Formula	Space group	Functional	Result
argyrodite Cu<sub>8</sub>SiS<sub>6</sub>	-	r²SCAN	distance to the next valence band 0.11 eV
BaBiSe2F	P4/nmm	r²SCAN+rVV10	density 6.49 g/cm³
RbH<sub>2</sub>Cl<sub>3</sub>	No. 15	r²SCAN shifted to the HSE06 gap	refractive index at 589 nm (at 34° from c) 1.52; refractive index at 589 nm (along b) 1.64; refractive index at 589 nm (at 12° from a) 1.67
YCu9Ga2	I41/amd	r²SCAN	permittivity at 633 nm (ε1) -11; permittivity at 633 nm (ε2) 9.5
Pt<sub>5</sub>MgSc<sub>6</sub>	No. 71	r²SCAN	absorption of a small sphere in water (400 to 700 nm) 27 μm²/μm³; absorption of a small sphere in water (700 to 1350 nm) 5.9 μm²/μm³
TiTl<sub>2</sub>Cl<sub>5</sub>F	No. 107	r²SCAN+rVV10	formation energy -1.89 eV per atom
U<sub>2</sub>LiO<sub>6</sub>	No. 34	r²SCAN+U	calculated band gap 1.49 eV
TlFr<sub>2</sub>F<sub>4</sub>	No. 139	r²SCAN	nearest neighbours (Tl–F) 2.35 Å; nearest neighbours (Fr–F) 3.01 Å